tetragonal As<sub>4</sub>CuGaGeSi (space group I-4, #82)
functional: HSE06
calculated minimum direct band gap: 1.11 eV

tetragonal AsCa<sub>2</sub>S<sub>2</sub>Sc (space group I4/mmm, #139)
functional: HSE06
calculated minimum direct band gap: 0.57 eV
calculated density: 3.31 g/cm^3
E<sub>compound</sub> − E<sub>competing</sub> phases: 73 meV per atom

rhombohedral BInN<sub>2</sub> (space group R-3m, #166)
functional: HSE06
calculated minimum direct band gap: 3.20 eV
calculated density: 5.15 g/cm^3
E<sub>compound</sub> − E<sub>competing</sub> phases: 361 meV per atom

hexagonal chromium nitride (space group P6<sub>3</sub>/mmc, #194)
functional: HSE06
calculated minimum direct band gap: 2.46 eV

hexagonal AcCl<sub>4</sub>F<sub>2</sub>La (space group P-6m2, #187)
functional: HSE06
calculated minimum direct band gap: 5.95 eV

rhombohedral AgBi<sub>2</sub>NaS<sub>4</sub> (space group R-3m, #166)
functional: HSE06
calculated minimum direct band gap: 2.08 eV

monoclinic Co<sub>2</sub>LiO<sub>4</sub> (space group P2/m, #10)
functional: HSE06
calculated minimum direct band gap: 2.44 eV
calculated density: 4.84 g/cm^3

zinc-blende lithium fluoride
functional: HSE06
calculated minimum direct band gap: 10.17 eV
observed: LiF (NaCl structure, Fm-3m): band gap = 13.6 eV

monoclinic mercury(II) metavanadate (space group C2/m, #12)
functional: HSE06
calculated minimum direct band gap: 3.97 eV

cubic AcHO (space group F-43m, #216)
functional: HSE06
calculated minimum direct band gap: 5.05 eV

trigonal Cu<sub>3</sub>RbSe<sub>2</sub> (space group P-3m1, #164)
functional: HSE06
calculated minimum direct band gap: 2.87 eV
calculated density: 4.14 g/cm^3
E<sub>compound</sub> − E<sub>competing</sub> phases: -30 meV per atom

half-Heusler RhSbZr
functional: r2SCAN+rVV10
calculated minimum direct band gap: 2.22 eV

monoclinic Cs<sub>2</sub>F<sub>5</sub>OV (space group Cm, #8)
functional: HSE06
calculated minimum direct band gap: 4.90 eV

trigonal CdO<sub>3</sub>P (space group P-31m, #162)
functional: HSE06
calculated minimum direct band gap: 3.25 eV

orthorhombic PtRb<sub>2</sub>S (space group Cmcm, #63)
functional: HSE06
calculated minimum direct band gap: 1.96 eV
calculated density: 5.46 g/cm^3
E<sub>compound</sub> − E<sub>competing</sub> phases: 50 meV per atom

TlScOF2 (space group P4/mmm)
functional: HSE06
calculated minimum direct band gap: 3.98 eV